{"compound": "dissociative ionization of gaseous VOF into VO + F⁺ + 2 e⁻ by electron impact", "method": "B2GP-PLYP-D3(BJ)//ωB97X-D3(BJ)", "remark": "not checked against measurements", "thermochemical threshold at 0 K [eV]": 23.03}
{"compound": "gas-phase dissociative electron attachment e⁻ + WEtCl5 → WCl5⁻ + C2H5", "method": "r2SCAN-D4//ωB97X-D3(BJ)", "remark": "not checked against measurements", "thermochemical threshold at 0 K [eV]": -2.20}
{"compound": "dissociative electron capture by Si(SiH₃) in the gas phase to form Si⁻ and SiH₃", "method": "PBE0-D3(BJ)//ωB97X-D3(BJ)", "remark": "not checked against measurements", "thermochemical threshold at 0 K [eV]": 1.07}
{"compound": "dissociative ionization of gaseous CHBr into CH + Br⁺ + 2 e⁻ by electron impact", "method": "r2SCAN-D4//ωB97X-D3(BJ)", "remark": "a ground state's spin is unsure", "thermochemical threshold at 0 K [eV]": 15.48}
{"compound": "ion-pair production in the gas phase (e + Te(SiH₃)Cl → Te(SiH₃)⁺ + Cl⁻ + e)", "method": "CCSD(T)//ωB97X-D3(BJ)", "remark": "not checked against measurements", "thermochemical threshold at 0 K [eV]": 7.45}
{"compound": "dissociative ionization of gaseous AlF(OH)₂ into Al(OH)₂ + F⁺ + 2 e⁻ by electron impact", "method": "B2GP-PLYP-D3(BJ)//ωB97X-D3(BJ)", "remark": "not checked against measurements", "thermochemical threshold at 0 K [eV]": 24.08}
{"compound": "the gas-phase dissociative ionization e⁻ + CoCl2(NH2) → CoCl(NH2)⁺ + Cl + 2 e⁻", "method": "PBE0-D3(BJ)//ωB97X-D3(BJ)", "remark": "not checked against measurements; a ground state's spin is unsure", "thermochemical threshold at 0 K [eV]": 11.43}
{"compound": "gas-phase dissociative ionization e⁻ + ZnMeCl → ZnCl⁺ + CH3 + 2 e⁻", "method": "r2SCAN-D4//ωB97X-D3(BJ)", "remark": "not checked against measurements", "thermochemical threshold at 0 K [eV]": 12.14}
{"compound": "ion-pair production in the gas phase (e + SbCl₂(SH) → SbCl₂⁺ + SH⁻ + e)", "method": "PBE0-D3(BJ)//ωB97X-D3(BJ)", "remark": "not checked against measurements", "thermochemical threshold at 0 K [eV]": 8.73}
{"compound": "gas-phase dissociative ionization e⁻ + SiMe3(SMe) → SiMe2(SMe)⁺ + CH3 + 2 e⁻", "method": "PBE0-D3(BJ)//ωB97X-D3(BJ)", "remark": "not checked against measurements", "thermochemical threshold at 0 K [eV]": 9.77}
{"compound": "gas-phase electron-impact dissociative ionization e + C₂F₆ → C₂F₅⁺ + F + 2e", "system": "parent molecule: hexafluoroethane", "method": "ωB97M-V//ωB97X-D3(BJ)", "thermochemical threshold at 0 K [eV]": 14.52}
{"compound": "gas-phase dissociative electron attachment e⁻ + ZrCl2(NEtMe) → ZrCl(NEtMe) + Cl⁻", "method": "r2SCAN-D4//ωB97X-D3(BJ)", "remark": "not checked against measurements; a ground state's spin is unsure", "thermochemical threshold at 0 K [eV]": 1.81}